First-principles data

Formula & Space group & System & Theory & Remark & Density of states within about 0.4 eV of the Fermi energy [states/eV per atom] \\
\hline
MgSnAs$_{2}$ & R3m & In$_{Mg}$, 1 in 7 & DFT-PBE & doubtful & 0.130 \\
W2RuIrO8 & Cmm2 & - & r2SCAN+rVV10 & doubtful & 0.348 \\
LiMg$_{2}$Pt & R$\bar{3}$m & neutral Mg$_{Pt}$, under +2% of biaxial strain in the (111) plane, 32-atom cell & WC & - & 0.361 \\
NiAg2Al3 & P4/mmm & neutral Al-on-Ni antisite, 24-atom cell & WC & - & 0.361 \\
SnSi$_{4}$C$_{3}$Ge$_{2}$ & P3m1 & neutral V$_{C}$ (site 2 of 3), 30-atom cell & revTPSS & - & 0.200 \\
Ta$_{4}$C$_{3}$ & R3m & - & DFT-PBE & - & 0.302 \\
CuBr$_{2}$ (copper(II) bromide) & - & neutral V$_{Cu}$ in a sheet, 36-atom cell & DFT (r2SCAN) & doubtful: the cells may be in different spin or electronic states, so their differences needn't come from the stated change & 0.713 \\
monoclinic trinickel tetraselenide & - & S$_{Se}$ (5-fold site), 25% S & vdW-DF-C09 & - & 0.655 \\